DFT results

harmonic transition-state theory on rev-vdW-DF2 run on dissociation of adsorbed SiH3Cl into adsorbed SiH2Cl and H on the Co/Si-terminated CoSi(100) surface (remark: this method missed its lab check on barriers; it probably has a faster way to split) finished: log10 of the forward rate constant in s⁻¹ (200 °C) = 10.3, log10 of the forward rate constant in s⁻¹ (300 °C) = 10.8, log10 of the forward rate constant in s⁻¹ (400 °C) = 11.2, log10 of the backward rate constant in s⁻¹ (300 °C, per site at unit coverages) = 9.2, log10 of the reaction probability per collision from the gas (300 °C) = 0.0
harmonic transition-state theory on RPBE//rev-vdW-DF2 run on reaction chd* → cyclo[CH2CHCHCHCHCH]* + H* on Mo/N-terminated β-Mo2N(001), chd: 1,3-cyclohexadiene finished: log10 of the forward rate constant in s⁻¹ (200 °C) = 6.3, log10 of the forward rate constant in s⁻¹ (300 °C) = 7.5, log10 of the forward rate constant in s⁻¹ (400 °C) = 8.4, log10 of the backward rate constant in s⁻¹ (300 °C, per site at unit coverages) = 5.1, log10 of the reaction probability per collision from the gas (300 °C) = -1.7
harmonic transition-state theory on optB88-vdW//rev-vdW-DF2 run on the reaction CH3C(CH)CHC(CH2)CH2* → CH3C(C)CHC(CH2)CH2* + H* on Ru(10-15) (remark: the same calculation in rev-vdW-DF2 missed its lab check on barriers) finished: log10 of the forward rate constant in s⁻¹ (200 °C) = 10.0, log10 of the forward rate constant in s⁻¹ (300 °C) = 10.6, log10 of the forward rate constant in s⁻¹ (400 °C) = 11.0, log10 of the backward rate constant in s⁻¹ (300 °C, per site at unit coverages) = 4.7
harmonic transition-state theory on optB88-vdW//rev-vdW-DF2 run on dissociation of adsorbed CH2C(C)OH into adsorbed CHC(C)OH and H on Cu(111) (remark: the same calculation in rev-vdW-DF2 missed its lab check on barriers) finished: log10 of the forward rate constant in s⁻¹ (200 °C) = -2.4, log10 of the forward rate constant in s⁻¹ (300 °C) = 0.2, log10 of the forward rate constant in s⁻¹ (400 °C) = 2.0, log10 of the backward rate constant in s⁻¹ (300 °C, per site at unit coverages) = 7.4
harmonic transition-state theory on rev-vdW-DF2 run on breakdown of CCHCHCCHC already adsorbed on rhodium (111) into CCHCHC* and CHC* (remark: this method missed its lab check on barriers) finished: log10 of the forward rate constant in s⁻¹ (200 °C) = -1.2, log10 of the forward rate constant in s⁻¹ (300 °C) = 1.5, log10 of the forward rate constant in s⁻¹ (400 °C) = 3.3, log10 of the backward rate constant in s⁻¹ (300 °C, per site at unit coverages) = 2.7
harmonic transition-state theory on RPBE//rev-vdW-DF2 run on the reaction hfac* + O* → CF3C(O)CC(CF3)O* + OH* on Ir(211), hfac: hexafluoroacetylacetonate (remark: a much lower path may exist) finished: log10 of the forward rate constant in s⁻¹ (200 °C, per site at unit coverages) = -4.2, log10 of the forward rate constant in s⁻¹ (300 °C, per site at unit coverages) = -1.1, log10 of the forward rate constant in s⁻¹ (400 °C, per site at unit coverages) = 1.0, log10 of the backward rate constant in s⁻¹ (300 °C, per site at unit coverages) = -2.2
harmonic transition-state theory on RPBE//rev-vdW-DF2 run on reaction PhEt* → cyclo[C(CHCH3)CHCHCHCHCH]* + H* on Mo(111), PhEt: ethylbenzene finished: log10 of the forward rate constant in s⁻¹ (200 °C) = 10.6, log10 of the forward rate constant in s⁻¹ (300 °C) = 11.0, log10 of the forward rate constant in s⁻¹ (400 °C) = 11.3, log10 of the backward rate constant in s⁻¹ (300 °C, per site at unit coverages) = 6.6, log10 of the reaction probability per collision from the gas (300 °C) = -6.1
harmonic transition-state theory on RPBE//rev-vdW-DF2 run on surface decomposition of SiFI* to SiI* + F* on the Si termination of tetragonal-phase MoSi2(112) (remark: the surface itself rearranges; no saddle was found on the path) finished: log10 of the forward rate constant in s⁻¹ (200 °C) = 4.5, log10 of the forward rate constant in s⁻¹ (300 °C) = 6.1, log10 of the forward rate constant in s⁻¹ (400 °C) = 7.3, log10 of the backward rate constant in s⁻¹ (300 °C, per site at unit coverages) = 2.4